compound & theory & remark & long-wavelength transverse optical (TO) phonon frequency [cm^-1] \\
\hline
m-LaVO4 & GGA-PBEsol & the highest polar mode's & 873 \\